Q: What does LDA give for GeSiO4 (F-43m) (remark: doubtful: it includes the strain energy of another functional's geometry)?
A: The formation enthalpy is -2.5 eV/atom.